At the harmonic transition-state theory on optB88-vdW//rev-vdW-DF2 level, *PF3 → *PF2 + *F over Ru(0001) (remark: the same calculation in rev-vdW-DF2 missed its lab check on barriers) shows a log10 of the forward rate constant in s⁻¹ (200 °C) of 2.9, a log10 of the forward rate constant in s⁻¹ (300 °C) of 4.6, a log10 of the forward rate constant in s⁻¹ (400 °C) of 5.8, a log10 of the backward rate constant in s⁻¹ (300 °C, per site at unit coverages) of 4.0 and a log10 of the reaction probability per collision from the gas (300 °C) of 0.0.
At the harmonic transition-state theory on r2SCAN+rVV10//rev-vdW-DF2 level, the reaction of MoCl* with H* forming Mo* and HCl* on Mo(321) (remark: the same calculation in rev-vdW-DF2 missed its lab check on barriers; probably too high; only an estimate, as no saddle converged) shows a log10 of the forward rate constant in s⁻¹ (200 °C, per site at unit coverages) of -17.4, a log10 of the forward rate constant in s⁻¹ (300 °C, per site at unit coverages) of -11.8 and a log10 of the forward rate constant in s⁻¹ (400 °C, per site at unit coverages) of -7.8.
According to harmonic transition-state theory on rev-vdW-DF2, the reaction CCCO* → C2* + CO* on Rh(211) (remark: this method missed its lab check on barriers) has a log10 of the forward rate constant in s⁻¹ (200 °C) of 8.3, a log10 of the forward rate constant in s⁻¹ (300 °C) of 9.2, a log10 of the forward rate constant in s⁻¹ (400 °C) of 9.8 and a log10 of the backward rate constant in s⁻¹ (300 °C, per site at unit coverages) of 1.6.